r2SCAN + spin-orbit coupling run on Ba6FGe2N (#14), holes (remark: The undoped crystal's own electrons and holes change the coefficient by 10 μV/K or more up to 10¹⁸ per cm³ at 600 K and up to 10¹⁹ at 900 K, and the second set's often at heavier doping and lower temperature too. Those values hang on the gap, and on giving electrons and holes the same relaxation time. r2SCAN usually makes a gap too narrow. HSE06 gives these bands a gap of 0.78 eV) finished: Seebeck coefficient at 300 K (doping 1e+18 per cm³) = 606 μV/K, Seebeck coefficient at 300 K (doping 1e+19 per cm³) = 409 μV/K, Seebeck coefficient at 300 K (doping 1e+20 per cm³) = 220 μV/K, Seebeck coefficient at 300 K (doping 1e+21 per cm³) = 75 μV/K